Fe8S4TeSe3, sheet / GGA-PBEsol (remark: doubtful: the cell and its end members may not have kept one structure) / alloy formation energy referenced to the corresponding Fe$_2$SSe and Fe$_2$STe sheets -0.202 meV/atom